Calculated properties

## trigonal CsKPdF₆ (P3m1, #156)
DFT (r2SCAN) results
cesium 5p occupation number per atom: 5.9
barycentre of the filled part of the Cs 5p band referenced to the valence band edge Ev: -4.54 eV
potassium 3p occupation number per atom: 6.0
barycentre of the filled part of the K 3p band referenced to the valence band edge Ev: -10.60 eV
palladium 4d occupation number per atom: 7.5
barycentre of the filled part of the Pd 4d band referenced to the valence band edge Ev: -3.15 eV

## tetragonal RbKCdCl₄ (I4mm, #107)
r²SCAN+rVV10 shifted to the HSE06 gap results
photon energy at which the direct absorption coefficient reaches 1 μm⁻¹: 5.11 eV
computed absorption onset energy minus bandgap: 0.49 eV
photon energy at which the direct absorption coefficient reaches 10 μm⁻¹: 5.71 eV
absorption coefficient at 589 nm from direct transitions: 0.00 per μm
ideal PCE at 0.5 μm absorber thickness (direct transitions only): 0.0 %

## monoclinic Ba₆Pd₂S (P2₁/c, #14)
DFT (r2SCAN) results
⟨V_Bader⟩(Ba): 42.6 Å3
⟨V_Bader⟩(Pd): 50.3 Å3
⟨V_Bader⟩(S): 36.0 Å3

## cubic MgNi₄In (F4̄3m, #216)
DFT (r2SCAN) results
volume-normalized absorption cross section of a small nanosphere in water (400–700 nm): 26 μm²/μm³
volume-normalized absorption cross section of a small nanosphere in water (700–1350 nm): 4.1 μm²/μm³